Simulation summary

At the r²SCAN+rVV10//rev-vdW-DF2 level, the surface dissociation step CH₃CH(CH₃)NCHCHNC(CH₃)CH₃* + * → CH₃CH(CH₃)NCHCHNC(CH₂)CH₃* + H* on Al/Ni-terminated NiAl(110) (remark: the same calculation in rev-vdW-DF2 missed its lab check) shows an intrinsic activation energy of the surface step, from the adsorbed reactant of 0.91 eV.
According to r²SCAN+rVV10//rev-vdW-DF2, the bond scission of adsorbed MoOF that gives MoF* and O* on molybdenum (321) (remark: the same calculation in rev-vdW-DF2 missed its lab check) has an intrinsic activation energy of the surface step, from the adsorbed reactant of 0.64 eV.
At the r²SCAN+rVV10//rev-vdW-DF2 level, CCHCHCCHCO(ads) → CHCCHCHC(ads) + CO(ads) on Ir(111) (remark: the same calculation in rev-vdW-DF2 missed its lab check) shows an intrinsic activation energy of the surface step, from the adsorbed reactant of 0.56 eV.
According to rev-vdW-DF2, the step SiIN(C(CH₃)(NCH(CH₃)₂))(CH(CH₃)₂)(ad) → MeC(NiPr)2(ad) + SiI(ad) at the Ni-terminated (100) face of δ-phase Ni₂Si (axis convention b < a < c) (iPr-amd: N,N'-diisopropylacetamidinate) (remark: this method missed its lab check; the surface itself rearranges; the barrier may be too low, as DFT didn't follow the whole path) has an intrinsic activation energy of the surface step, from the adsorbed reactant of 0.79 eV.
According to optB88-vdW//rev-vdW-DF2, the reaction Al(hfac)(CH3)2* → Al(hfac)(CH3)* + CH3* on Al-terminated θ-CuAl2(001) (hfac: hexafluoroacetylacetonate) (remark: the same calculation in rev-vdW-DF2 missed its lab check; the barrier may be too low, as DFT didn't follow the whole path) has an intrinsic activation energy of the surface step, from the adsorbed reactant of 0.56 eV and a transition-state energy relative to the gas-phase reactant of -2.20 eV.
At the optB88-vdW//rev-vdW-DF2 level, the reaction Ir(EtCp)(cod)* → Ir(EtCp)* + cod* on Si-terminated IrSi(011) (axes b < a < c) (cod: 1,5-cyclooctadiene) (remark: the same calculation in rev-vdW-DF2 missed its lab check; the path may rise further; the barrier may be far too high, as the path may not begin at the reactant's lowest pose; only an estimate, as no saddle converged) shows an intrinsic activation energy of the surface step, from the adsorbed reactant of 0.80 eV and a transition-state energy relative to the gas-phase reactant of -0.70 eV.
At the r²SCAN+rVV10//rev-vdW-DF2 level, Al(CH₃)* → Al* + CH₃* on the Al/Ir-terminated IrAl(110) surface (remark: the same calculation in rev-vdW-DF2 missed its lab check; the barrier may be too low, as DFT didn't follow the whole path) shows an intrinsic activation energy of the surface step, from the adsorbed reactant of 1.88 eV.
According to RPBE//rev-vdW-DF2, the surface step from the adsorbed cyclopentadienyl ring to the CHCHCHCHCH adsorbate on rhodium (111) has an intrinsic activation energy of the surface step, from the adsorbed reactant of 1.23 eV.